First-principles data

Task: estimate the DFT-r2SCAN result for ZrCu2Be2Al (Cmmm, orthorhombic).
Answer: density ρ 5.70 g/cm^3, E_hull (compound itself excluded from the hull) 48 meV atom⁻¹, atomisation energy per atom 4.40 eV/atom and DOS(EF) 0.46 per eV per atom

Task: estimate the DFT-r2SCAN result for FeCrO2(OH)2 (Fdd2, orthorhombic).
Answer: density ρ 4.50 g/cm^3, E_hull (compound itself excluded from the hull) 21 meV atom⁻¹ and atomisation energy per atom 4.69 eV/atom

Q: What does r2SCAN+rVV10 give for Sc2SeS2 (Immm, orthorhombic)?
A: The E_hull (compound itself excluded from the hull) is 16 meV atom⁻¹.

Task: estimate the r2SCAN+rVV10 result for Cs2CoI4 (Pnma, orthorhombic).
Answer: density ρ 4.44 g/cm^3, E_hull (compound itself excluded from the hull) -12 meV atom⁻¹ and atomisation energy per atom 2.94 eV/atom